| formula | space group | system | method | remark | result |
|---|---|---|---|---|---|
| wurtzite GaN | P63mc | (S_N–Vac_Ga) defect complex, charge -2, atom: S with 3 Ga at 2.24 to 2.25 Å, part of the defect | r2SCAN ΔSCF | such values missed their lab check, which had only other elements | S 2p XPS chemical shift vs. S on the N site (q = +1) -1.89 eV; initial-state S 2p binding-energy shift with respect to the S_N defect with charge +1 -1.84 eV; final-state screening term in ΔE_B(S 2p) relative to S_N(q = +1) -0.05 eV |
| HfO2 in the orthorhombic Pbcn structure with 25% Sn substitution on the cation sublattice | - | σ = 0, single SQS configuration, Hf24Sn8O64 | PBEsol | not checked against measurements | ΔE vs. Pca2_1 -20.3 meV per formula unit |
| antiparallel MoSe2-on-WSe2 heterobilayer with AbA CbC stacking | - | letters run bottom to top, capital letters denote anions, lattice-matched by strain, E_ext = D/ε_0 out of plane, positive upward, no ionic relaxation in the field | LDA | not checked against measurements | energy relative to AbA BaB stacking at -2 V/nm 36.03 meV per unit cell; energy relative to AbA BaB stacking at -1 V/nm 36.04 meV per unit cell; energy relative to AbA BaB stacking at -0.4 V/nm 36.03 meV per unit cell; energy relative to AbA BaB stacking at 0 V/nm 36.03 meV per unit cell; energy relative to AbA BaB stacking at 0.4 V/nm 36.02 meV per unit cell; energy relative to AbA BaB stacking at 1 V/nm 36.00 meV per unit cell |
| gas-phase dissociation V(vinyl)Cl3 → VCl3 + C2H3 | - | - | PBE0-D3(BJ)//ωB97X-D3(BJ) | not checked against measurements | 0 K bond dissociation energy 2.07 eV |
| polar orthorhombic ZrO2 with Ce substituting for 3.12% of the cations | - | zero external stress, one special quasi-random Zr31CeO64 cell, domain-wall-free switching with interchange of the spacer and polar layers | r2SCAN | the same calculation in r2SCAN+rVV10 missed its lab check; real films switch at far lower fields | forward intrinsic coercive field (maximum-slope estimate from the switching path) 9.6 MV/cm; E_c,int from the path's maximum slope, backward direction 9.5 MV/cm |
| gas-phase reaction La(tBu)Cl2 → LaCl2 + tBu | - | - | ωB97M-V//PBE0-D3(BJ) | not checked against measurements | bond dissociation enthalpy at 298 K 255.4 kJ mol⁻¹; ΔG_rxn at 298 K and 1 bar 203 kJ mol⁻¹; ΔG_rxn at 500 K and 1 bar 165 kJ mol⁻¹; ΔG_rxn at 700 K and 1 bar 128 kJ mol⁻¹ |
| 4H-SiC (P63mc) doped with germanium to 3.0×10²¹ cm⁻³ (6.25% of the carbon sites) | - | ordered neutral h-site dopants, 4 Si neighbors, undoped-host lattice (r2SCAN), site sym. 3m, w/o SOC | HSE06 on r2SCAN geometries | not checked against measurements; another form is close in energy, and other methods may prefer it | dopant scattering strength for electrons 0.00 eV from the band edge at scattering vector 1.18 Å⁻¹, as rms matrix element times cell volume 37 eV Å³ |
| pristine W(110) | - | reaction [O]* + MoCl5 → Cl* + [O]MoCl4* at a full inhibitor layer of CF3COOH (bound by CF3COOH → C2OF3* + O* + ½ H2; 3.4 per nm²), 1.48 nm² of surface per supercell | rev-vdW-DF2//r2SCAN+rVV10 | not checked against measurements; other bonds change too | ΔE, separated reactants → adsorbed products -1.54 eV; reaction energy between isolated reactants and isolated products -0.19 eV |
| amorphous InGaZnO4 (cooled at 270 K/ps) | - | O atom (neighbours Ga at 1.84 Å (which has 4 O), Zn at 2.02 Å (4 O), In at 2.03 Å (4 O); 3.01 Å from the defect) at an O vacancy (charge 0; the missing O was bonded to 1 In and 2 Zn; nearest metals Zn at 1.7 Å, Zn at 1.7 Å, In at 2.5 Å, Ga at 3.6 Å and Zn at 3.6 Å) | LAK ΔSCF on r2SCAN geometries | not checked against measurements; a learned potential made the glass | O 1s BE shift vs. mean O BE of the defect-free film 0.12 eV |
| monolayer α-In2Se3 | - | at -1% biaxial strain, uniform polarization reversal at fixed lattice, starting with the fourfold metal below and sixfold above, s is the path length over all atoms | r2SCAN+rVV10 | not checked against measurements | ΔV at s = 0.27 Å (vacuum above minus vacuum below) -1.37 V; ΔV at s = 0.55 Å (vacuum above minus vacuum below) -1.33 V; ΔV at s = 0.76 Å (vacuum above minus vacuum below) -1.28 V; ΔV at s = 1.01 Å (vacuum above minus vacuum below) -1.18 V; ΔV at s = 1.25 Å (vacuum above minus vacuum below) -1.07 V; ΔV at s = 1.58 Å (vacuum above minus vacuum below) -0.85 V |
| an NbOI2-type monolayer of NbOCl2 | - | at +2% strain along the metal-oxygen chain axis with the other axis held, uniform polarization reversal at fixed lattice, s is the path length over all atoms | r2SCAN+rVV10 | not checked against measurements | polar displacement of the metals along the metal-oxygen chain axis at s = 0.07 Å 0.17 Å; polar displacement of the metals along the metal-oxygen chain axis at s = 0.13 Å 0.14 Å; polar displacement of the metals along the metal-oxygen chain axis at s = 0.22 Å 0.09 Å; polar displacement of the metals along the metal-oxygen chain axis at s = 0.31 Å 0.03 Å; polar displacement of the metals along the metal-oxygen chain axis at s = 0.4 Å 0.00 Å |
| pristine Cu(111) | - | reaction SiPh(OMe)3 → C9H13O3Si* + H* (by C-H scission; SiPh(OMe)3 = trimethoxy(phenyl)silane), 1.48 nm² of surface per supercell | rev-vdW-DF2//r2SCAN+rVV10 | r2SCAN+rVV10 missed its lab check on barriers | E_a from the adsorbed state 1.40 eV; transition-state level, with the zero of energy at the separated reactants 0.56 eV |